1. NbVIr6 (P-6m2): r²SCAN interband ε2 at 3 eV 34, interband ε2 at 5 eV 13
2. Ba2Pt6SiB (R-3m): r²SCAN interband ε2 at 0.5 eV 74, interband ε2 at 0.75 eV 38, interband ε2 at 1 eV 27, interband ε2 at 1.25 eV 27, interband ε2 at 1.5 eV 20, interband ε2 at 2 eV 16